Calculated properties

revPBE+D3 predicts that the Ga2AlPAs2 (100) surface (space group I-4m2) (4.0 Å slab) has an ionisation energy of 5.22 eV.